Computed values

Calculations on a Zn atom (neighbours O at 1.94, 2.02 and 2.06 Å; H at 1.74 Å; nearest metal Zn at 2.75 Å; 1.74 Å from the defect) at an O vacancy holding one H (charge -1; as H on metal; the missing O was bonded to 1 In and 3 Zn; nearest metals Zn at 1.9 Å, Zn at 2.1 Å, Zn at 2.1 Å, In at 2.2 Å and Zn at 3.1 Å) in amorphous In-Zn mixed oxide with a molar In-to-Zn ratio of 1:3 with r2SCAN meta-GGA (remark: such values missed their lab check; a learned potential made the glass; it may ionize in a larger cell; metals trap two of the electrons, and in HSE06 such forms are almost never as stable as charge +1) yield a ⁶⁷Zn NMR quadrupolar coupling parameter C_Q of -18.0 MHz and a η (EFG) of 0.27.
With r2SCAN+rVV10, we obtain for a gain peak (mostly the antisymmetric C-H stretch of CH2 bonded to C and Si) in the infrared difference spectrum (after less before, reacting groups only, field normal to the surface, 20 cm-1 line width) of the step N-H* + Si(nPr)(OMe)3 → N-Si(nPr)(OMe)2* + MeOH on β-phase Si₃N₄ (0001) surface with areal densities of 6.0 NH₂/nm² and 6.0 NH/nm² (in-plane cell area of 1.5 nm²) (remark: not checked against measurements; the product may have lower forms) a gain in integrated IR intensity per cell, taken as that of one line of matching height of 12 km/mol.
Calculations on an O_As-Sn_Ga pair in zinc-blende gallium monoarsenide (charge +1, spin 1/2, about C3v symmetry, nucleus: O with 3 Ga at 2.02 to 2.03 Å, part of the defect, 2.97 Å from the atom with the most spin) with HSE06 hybrid DFT (remark: this charge is never the stable one) yield an isotropic hyperfine parameter a for ¹⁷O of -81.8 MHz, a ¹⁷O dipolar hyperfine coupling T (A∥ = a_iso + 2T) of -10.7 MHz, a ¹⁷O quadrupolar coupling constant CQ of 6.45 MHz, a quadrupole asymmetry parameter of 0.00, a net unpaired spin inside the atomic Voronoi polyhedron of 0.100 electrons and a s-projected spin magnetization within the atom's PAW sphere of 0.009 electrons.
Calculations on interstitial H in amorphous Sn-Zn oxide (Sn:Zn = 1:2) (154-atom sample no. 2) with HSE06 hybrid DFT (remark: a learned potential made the glass; the activation energy is too high, to judge by measurements on In-Ga-Zn oxides) yield a long-range Em from the lowest-energy site in the +1 charge state of 1.34 eV.
With LAK on r2SCAN geometries, we obtain for an O atom (bonded to 3 In and 1 Zn; 3.37 Å from the defect) at an O vacancy (charge +2; the missing O was bonded to 3 In and 1 Zn; nearest metals Zn at 2.1 Å, In at 2.3 Å, In at 2.4 Å, In at 2.6 Å and Ga at 3.8 Å) in amorphous phase of In-Ga-Zn-O with 3:1:1 cation stoichiometry (remark: such values missed their lab check; a learned potential made the glass) a NQCC C_Q for ¹⁷O of -2.04 MHz.
With PBEsol on HSE06 geometries, we obtain for a Ti_Zr-Fᵢ pair in monoclinic zirconium(IV) oxide (P2₁/c) (charge -2, spin 1/2, about C1 symmetry, nucleus: O with 1 Ti at 2.00 Å and 2 Zr at 2.03 to 2.04 Å, 2.0 Å from the atom with the most spin) an isotropic hyperfine parameter a for ¹⁷O of 5.06 MHz, a ¹⁷O dipolar hyperfine coupling T (A∥ = a_iso + 2T) of -2.23 MHz, a ¹⁷O quadrupolar coupling constant CQ of 1.79 MHz and a net unpaired spin inside the atomic Voronoi polyhedron of 0.019 electrons.
With transition-state theory on RPBE with r2SCAN+rVV10's prefactor, we obtain for a single Al adatom at an A-type step on Al(111) with 50% Sb in the edge row, at every other site (remark: the same calculation in r2SCAN+rVV10 missed its lab check on barriers; the adatom is metastable, as it's lower once it enters or rearranges the surface; the added element's arrangement is assumed) a hopping rate per path for step descent at 25 °C of 710000 s⁻¹, a hopping rate per path for step descent at 100 °C of 1.5e+07 s⁻¹, a hopping rate per path for step descent at 250 °C of 5.1e+08 s⁻¹ and a hopping rate per path for step descent at 400 °C of 3.5e+09 s⁻¹.
Calculations on the oxidation of the Zn–S bond in the ZnS cluster model Zn(OH)(H₂O)₂-SH by Br₂ in aqueous solution (stepwise oxidation mechanism, 3 additional explicit waters, etchant concentration 1 mol/L) with ωB97M-V/SMD//B3LYP-D4 (remark: this method missed its lab check; includes the metal's uptake of water; the metal may hold too few waters) yield a Gibbs free energy change from the separated reactants to the product complex at 25 °C of -126.3 kJ mol⁻¹.
With PBEsol at r2SCAN's lattice, we obtain for N on O's site next to interstitial H in HfO2 (Pca21) (charge +2, at a 3-fold site of O, C1 symmetry, local vibrational mode: the highest of 4, mainly a stretch of N-H) a wave number within the harmonic approximation of 3272 cm-1.
Calculations on a Fe monomer at a close-packed step on Nb(110) with transition-state theory on r2SCAN+rVV10 with PBEsol's prefactor (remark: this method missed its lab check on barriers; the adatom is metastable, as it's lower once it enters or rearranges the surface; the slab's magnetism may be an artefact) yield a ledge-diffusion hop rate per path along the step bottom at 25 °C of 1.6e+06 s⁻¹, a ledge-diffusion hop rate per path along the step bottom at 100 °C of 2.9e+07 s⁻¹, a ledge-diffusion hop rate per path along the step bottom at 250 °C of 7.7e+08 s⁻¹ and a ledge-diffusion hop rate per path along the step bottom at 400 °C of 4.8e+09 s⁻¹.
With RPBE on r2SCAN geometries, we obtain for the recoil ejection of H from the surface of H-modified Si(100) (5.1 H atoms/nm² added to the clean p(2×2) buckled-dimer surface) (momentum imparted along the outward normal to the topmost atom, H, held to the surface by 1 H-Si bond, 1.18 nm² surface cell at 0 K) (remark: the same calculation in r2SCAN missed its lab check on differences between elements' cohesive energies) a neutral H removal energy at frozen geometry of 3.35 eV.
Calculations on the ligand transfer F* + TiCl4 → Cl* + TiFCl3, which hands Cl to a top Al atom (originally bonded to 3 O and 3 F; already with 2 Cl in place of as many F) on fluorinated (0001)-oriented alpha-phase Al₂O₃, fluorine areal density 15.3×10¹⁴ cm⁻² (surface area of 1.37 nm² per cell) with ωB97M-V//r2SCAN+rVV10 (remark: not checked against measurements) yield an initial-state adsorption energy E_ads (negative values indicate binding) of -0.40 eV.
Calculations on the reaction Ir(C2H4)2Cp(g) + 5/6 chd(g) → Ir(s) + 25/18 C6H6(g) + 17/6 C2H4(g) (chd: 1,3-cyclohexadiene) with r2SCAN+rVV10//rev-vdW-DF2 (remark: this method missed its lab check, putting depositions too far uphill) yield a ΔE_elec of reaction of -0.59 eV, a Gibbs reaction energy at 200 °C, all gases at 1 bar each of -2.46 eV, a Gibbs reaction energy at 300 °C, all gases at 1 bar each of -2.82 eV and a Gibbs reaction energy at 400 °C, all gases at 1 bar each of -3.18 eV.
With HSE06 + transition-state theory with r2SCAN prefactors, we obtain for interstitial H in amorphous In-Sn oxide (In:Sn = 5:1) (155-atom sample no. 3) (remark: a learned potential made the glass; the activation energy is too high, to judge by measurements on In-Ga-Zn oxides) an Ea of defect diffusion in charge state +1, 100–400 °C of 1.38 eV and a log10 of the Arrhenius prefactor of the diffusivity in cm²/s for charge +1 between 100 and 400 °C of -0.5.
With ωB97M-V/C-PCM//B3LYP-D4, we obtain for the aqueous cleavage of the Si-P bond of SiF3-PH2 (a cluster model of phosphorus-doped silicon) by HF2⁻ (3 further explicit waters, etchant at 1 mol/L, associative path) (remark: this method missed its lab check; in ωB97M-V/SMD it lies below a neighboring minimum, so is no barrier from that side) a ΔG_TS4 relative to the sum of the isolated reactants (Si-P scission, T = 25 °C) of -108.4 kJ mol⁻¹.
Calculations on an As_Ge-N_O pair in rutile germanium(IV) oxide (P4₂/mnm) (charge 0, Cs symmetry, local vibrational mode: the only one) with r2SCAN meta-GGA (remark: its lab check passed, but had no case like this) yield a harmonic ¹⁴N → ¹⁵N isotope shift for the defect N atom of -27.1 cm-1 and a change in harmonic vibrational frequency on ¹⁸O labelling of a neighbouring ¹⁶O atom of -4.1 cm-1.
Calculations on Ge replacing W at a ⟨100⟩ dislocation of edge character in wolfram (Im3̄m) (b = ⟨100⟩, ξ ∥ ⟨011⟩, (011) glide plane, defect repeated periodically every 8.9 Å along the line) with GGA-PBEsol yield a distance between Ge and its closest neighboring atom in the bulk of 2.75 Å and a Löwdin charge of Ge in the bulk of -0.43 e.
Calculations on a Ca_Ga-Cl_O pair in beta-gallium sesquioxide (C2/m) (charge +2, spin 1, on the Ga site with 4 O at a mean 1.84 Å and the O site with 3 Ga at a mean 1.91 Å, about C1 symmetry, nucleus: Ga with 6 O at 1.90 to 2.20 Å, 2.0 Å from the atom with the most spin) with DD-PBE0 on HSE06 geometries yield a ⁶⁹Ga quadrupole coupling constant of 18.7 MHz and a net unpaired spin inside the atomic Voronoi polyhedron of -0.007 electrons.
Calculations on a Mg_Ga-v_Ga pair in wurtzite gallium mononitride (P6₃mc) (net magnetization 2 μB (q = +2), 1 μB (q = +1)) with r2SCAN meta-GGA (remark: the same atoms are lower as another defect; one charge would lose its carrier to a band; such energies were too low in their lab check) yield a vertical photoluminescence energy for electron capture at charge +2 of 1.97 eV and a Franck-Condon photoionization energy for hole release from charge +2 of 0.39 eV.
Calculations on Ir in place of one Zr atom 4.3 Å below the Si-terminated ZrSi2(021) surface (axes c < a < b) with r2SCAN+rVV10 on rescaled rev-vdW-DF2 geometries (remark: the same calculation in rev-vdW-DF2 missed its lab check on pure metals) yield an E_sub (Ir replacing Zr, solid Ir and Zr as references) of 3.10 eV and a segregation energy ΔE_seg referenced to a like site 4.6 Å beneath the surface (negative values favour this site) of 0.12 eV.
With optB88-vdW//rev-vdW-DF2, we obtain for CH₃CH(CH₃)OH adsorbed on the Ru(0001) surface with 2.5 preadsorbed acetylacetonate ligands per nm² (1.59 nm² cell, acac: acetylacetonate) (remark: the same calculation in rev-vdW-DF2 missed its lab check on clean surfaces) a ΔE_ads (negative for stable adsorption) of -1.12 eV.
With r2SCAN meta-GGA, we obtain for As-vacancy defect near the interface between HfO₂ and GaAs(110) (3.1 Å into the GaAs from interface 1, the upper (110) face of GaAs against HfO2, at a site bonded to 4 Ga, Fermi level at the VBM of GaAs, against grey As) (remark: one site in one model; the defect moves or rebonds away from this site; not checked against measurements) an E_form(q = +1) of 1.94 eV, an E_form(q = 0) of 2.46 eV, an E_form(q = -1) of 2.64 eV and an E_form(q = -2) of 3.74 eV.
Calculations on carbon substituting for oxygen together with added hydrogen near the amorphous SiO₂/amorphous InGaZnO₄ interface (1.2 Å deep in a-SiO₂, measured from interface 1) with TASK (remark: one site in one model; the same calculation in HSE06 missed its lab check) yield an ε(0/-1) − E_VBM, a-InGaZnO₄ of 1.68 eV.
With RPBE, we obtain for diffusion of Ag along the Ir(111)–α-quartz SiO₂(0001) coincidence boundary, SiO₂ being O-terminated (13:4 heterointerface supercell, azimuthal angle 13.9°, misfit strain of -0.4% and -0.4% accommodated in SiO₂) (remark: the same calculation in r2SCAN missed its lab check; an idealized interface) an Ea along [1̄01], with any defect formation energy included of 2.19 eV, an Ea along [12̄1], with any defect formation energy included of 2.19 eV, a change in diffusion activation energy from bulk to boundary (direction of lowest activation energy) of -1.59 eV and a ΔQ + E_seg for the direction of lowest activation energy, with ΔQ = Qgb − Q_bulk of -3.32 eV.
With HSE06 hybrid DFT, we obtain for a Ga_Si-Liᵢ pair in alpha-quartz silicon(IV) oxide (P3₂21) (charge +1, spin 1/2, about C1 symmetry, nucleus: O with 2 Si at 1.59 to 1.64 Å, 2.54 Å from the atom with the most spin) (remark: HSE06, which gave the structure, may spread the hole too far) a p-orbital spin population in the atom's PAW sphere of 0.054 electrons.
With rev-vdW-DF2 on r2SCAN+rVV10 geometries, we obtain for the reaction Si-N + H2 → Si-H + H-N of one molecule with one Si-N bond in non-crystalline Hf₂Si₂O₅N₂ (lowest identified by screening such bonds) (remark: barely checked against measurements; a learned potential made the glass; probably about 0.2 eV too low, to judge by coupled cluster on molecules; the search is unsure in glasses with a metal; the attacked bond doesn't fully break; a higher saddle may lie on the way) a barrier height ΔE‡ relative to the infinitely separated molecule and glass of 1.40 eV.
Calculations on an isolated slab of 6 cation layers cleaved from bulk brookite TiO₂ parallel to (010) (Miller indices referred to a 9.2 × 5.4 × 5.1 Å cell, 5 H₂O adsorbed per 47 Å² surface cell on each side) with PBEsol on r2SCAN+rVV10 geometries (remark: the same calculation in r2SCAN+rVV10 missed its lab check) yield an E_surf (mean of both faces, relative to the crystal and free H2O at 0 K) of -0.67 J/m^2 and an average adsorption energy E_ads per H₂O molecule, referenced to the clean slab (negative if favourable) of -0.947 eV.
Calculations on an O atom (of a hydroxyl; neighbours Ga at 1.91 Å (which has 5 O), Zn at 2.07 Å (5 O); H at 0.971 Å; 0.97 Å from the defect) at interstitial H (charge +1; as a hydroxyl; nearest metals Ga at 2.3 Å, Ga at 2.4 Å, Zn at 2.5 Å, Zn at 2.9 Å and Ga at 3.1 Å) in amorphous phase of In-Ga-Zn-O with 1:3:2 cation stoichiometry with HSE06 ΔSCF on r2SCAN geometries (remark: a learned potential made the glass; includes a lasting rearrangement of the glass; without the cell's charged background, about 0.2 eV higher per unit of positive charge) yield a core-electron binding energy shift ΔCEBE of O 1s from the O mean in the defect-free film of 0.68 eV.
Calculations on the reaction Si-H + HBr → Si-Br + H2 of one molecule with one Si-H bond in a-SiCN:H with 21 at.% H (modeled as Si₄₆N₃₂C₂₆H₂₈) (at the bond giving the lowest saddle point located) with PBE0-D3(BJ) on r2SCAN+rVV10 geometries (remark: barely checked against measurements; the glass is a bond-switching model; this glass's gap and easiest reactions may be those of defects; probably about 0.2 eV too low, to judge by coupled cluster on molecules; the molecule may have easier ways to react) yield an activation energy relative to the molecule's lowest-energy state next to the bond of 0.72 eV.
Calculations on an O atom (bonded to 1 In, 1 Ga and 2 Zn at 1.88 to 2.39 Å) in amorphous In-Ga-Zn oxide (In:Ga:Zn = 4:1:1) (defect-free, quenched sample 7) with LAK on r2SCAN geometries (remark: such values missed their lab check; a learned potential made the glass) yield a NQCC C_Q for ¹⁷O of 2.40 MHz.
With LAK on r2SCAN geometries, we obtain for a Ga atom (bonded to 4 O; 2.90 Å from the defect) at an O vacancy (charge +2; the missing O was bonded to 1 In and 2 Ga; nearest metals Ga at 2.0 Å, Ga at 2.3 Å, In at 2.5 Å, Ga at 2.9 Å and Ga at 3.1 Å) in amorphous In-Ga mixed oxide with a molar In-to-Ga ratio of 1:2 (remark: such values missed their lab check; a learned potential made the glass) a ⁷¹Ga C_Q of 14.4 MHz.
Calculations on Pca2₁ HfO₂ with Ba on 3.12% and Mo on 3.12% of the cation sites (stress-free, single Hf₃₀BaMoO₆₄ special quasirandom structure, collective polarization reversal through the nonpolar tetragonal intermediate) with r2SCAN meta-GGA (remark: the same calculation in r2SCAN+rVV10 missed its lab check; real films switch at far lower fields) yield an intrinsic switching field from the maximum slope of the energy path, forward of 11.6 MV/cm and a backward intrinsic coercive field (maximum-slope estimate from the switching path) of 11.7 MV/cm.